DFT results

1. Li₂Cu₂O₃ (P1̄): r2SCAN+U volume 9.8 Å³ per atom
2. Ga₂Sn₂O₅ (Pbcn): r²SCAN volume 14.3 Å³ per atom
3. GeVO₄ (P4̄2₁m): r2SCAN+U shear modulus 144 GPa, Young's modulus 364 GPa
4. CaAl₅P₃ (P2₁/m): r²SCAN formation energy -0.61 eV per atom